{"formula": "fluorite-type platinum dialuminide", "xc": "SOGGA", "mean density of states in a window of roughly ±0.4 eV centred on EF [states/eV per atom]": 0.390}
{"formula": "stannous telluride", "sg": "P6_3/mmc, No. 194", "case": "(11-20)-oriented surface, 10.8 Å film", "xc": "mBEEF", "remark": "doubtful: it includes the strain energy of another functional's geometry", "surface formation energy [J/m2]": 0.27}
{"formula": "Mg6NiO8", "sg": "Fm-3m", "case": "neutral O vacancy (5-fold site), 60-atom cell", "xc": "r2SCAN", "calculated widest gap in the density of states around EF [eV]": 0.618, "calculated ε(lowest unoccupied) − ε(highest occupied) [eV]": 0.314}
{"formula": "Zr5Ge3N", "sg": "P6_3/mcm, No. 193", "case": "P-for-N substitution (P_N), 1 in 4", "xc": "optB88-vdW", "mean density of states in a window of roughly ±0.4 eV centred on EF [states/eV per atom]": 0.461}
{"formula": "Ti2FeAl3", "sg": "P6_3/mmc, No. 194", "case": "neutral Al vacancy (V_Al), 36-atom cell", "xc": "r2SCAN", "remark": "doubtful", "mean density of states in a window of roughly ±0.4 eV centred on EF [states/eV per atom]": 0.798, "spin polarization P close to the Fermi level [%]": 6.96, "total magnetic moment per cell [Bohr magnetons]": 5.061, "highest spin magnetic moment among all atomic sites [Bohr magnetons]": 2.492}
{"formula": "Pt3Cu2In", "sg": "C2/m, No. 12", "case": "Ni-for-Pt substitution (Ni_Pt) (next to 6 Cu, 2 In and 4 Pt), 1 in 18", "xc": "WC", "mean density of states in a window of roughly ±0.4 eV centred on EF [states/eV per atom]": 0.439}
{"formula": "Li2SnGeS4", "sg": "Cm, No. 8", "case": "Bi-for-Sn substitution (Bi_Sn), 1 in 4", "xc": "r2SCAN", "cell parameter a [Å]": 8.213, "lattice constant b [Å]": 9.142, "lattice constant c [Å]": 6.072, "mean dopant-site bond length (CN = 4) [Å]": 2.893, "volume change per atom [%]": -0.189}
{"formula": "TeSe", "sg": "P212121", "case": "(001) surface, 5.6 Å film", "lab value": "bulk Se0.5Te0.5 (alloy, P3121): optical gap 0.75 eV (approximate, nominal composition, optical absorption)", "xc": "HSE12s", "calculated direct band gap [eV]": 1.538}
{"formula": "La2PdZnAs2O2", "sg": "P-4m2, No. 115", "case": "neutral La vacancy (V_La), 32-atom cell", "xc": "vdW-DF", "mean density of states in a window of roughly ±0.4 eV centred on EF [states/eV per atom]": 0.376}
{"formula": "CsKNa2Se2", "sg": "P4mm", "xc": "HSE06", "cell parameter a [Å]": 4.888, "lattice constant c [Å]": 7.988, "mass per unit volume [g/cm3]": 3.271, "average distance from each atom to its closest neighbor [Å]": 3.152, "average distance from Cs to its 9 nearest neighbors [Å]": 3.673}
{"formula": "Cu2VS4", "sg": "P-42m", "case": "sheet, 1 layer", "xc": "rVV10", "WF [eV]": 6.10}
{"formula": "V4InAlC2", "sg": "P-6m2, No. 187", "case": "(11-20)-oriented surface, 5.9 Å film", "xc": "r²SCAN+D3(BJ)-ATM", "surface formation energy [J/m2]": 2.85}